SiC (P63mc), As_Si at the Si core of the basal-plane 90° Shockley partial dislocation, 4H polytype, Burgers vector 1/3⟨1-100⟩, line along ⟨11-20⟩, glide plane (0001), core structure: glide set, with the double-period reconstruction, one defect per 12.3 Å of line | HSE06 on r²SCAN geometries (remark: not checked against measurements) | most stable charge state at the dislocation core with the Fermi level at mid-gap 1 e | stable q (bulk site, EF − EV = Eg/2) 1 e | (+1/0) transition level above the bulk valence band maximum for the defect at the dislocation core 2.70 eV
Rh atom inserted into amorphous Hf2Si2O5N2, Fermi level at mid-gap | r²SCAN+rVV10 on r²SCAN geometries (remark: not checked against measurements; a learned potential made the glass) | energetically favored charge state 0.00 e